Compound; Symmetry; System; Functional; Remark; Result
Cs2MoF6; P-3m1, #164; neutral Cs vacancy, 27-atom supercell, referenced to the pure elements; SCAN+rVV10; doubtful: it includes the strain energy of another functional's geometry; E_form 4.09 eV
Ba2GeP2; P2_1/c, #14; substitutional In impurity at the Ge site, 1-in-8 replacement; M11; -; "total spin moment per cell 1 μB; largest single-site spin moment (m_max) 0.148 μB"
Ni2AsSe2; P63/mmc; sheet, 1 layer; DFT-LDA; -; vacuum work function 5.32 eV
In3SnBi; C2/m, #12; (100) face, 11.4 Å thin film; r2SCAN meta-GGA; -; density of states N(E) averaged over approximately E_F ± 0.2 eV 0.389 states/eV per atom
TiNbWN3; P3m1, #156; neutral Nb-on-Ti antisite defect, 24-atom host supercell; SCAN; -; density of states N(E) averaged over approximately E_F ± 0.4 eV 0.177 states/eV per atom
Rh2NiGe; Fm-3m; neutral Ge-on-Rh antisite, 32-atom cell; r2SCAN meta-GGA; -; "mean radial displacement of the defect's first coordination shell (positive outward) -0.029 Å; maximum host-atom displacement 0.189 Å"
MgHf5Ir6; Immm; -; PET-OMat-S (machine-learned potential); -; "shear modulus (VRH average) 67.02 GPa; E_Hill 179.6 GPa; Poisson's ratio (Hill) 0.340; polycrystalline P-wave velocity 4.077 km s⁻¹; speed of sound (shear waves, polycrystal) 2.007 km s⁻¹; Debye characteristic temperature from elastic data 259.8 K"
ordered Mg1.5Zn1.5Ga; Cmcm, #63; -; r2SCAN meta-GGA; -; density of states N(E) averaged over approximately E_F ± 0.4 eV 0.277 states/eV per atom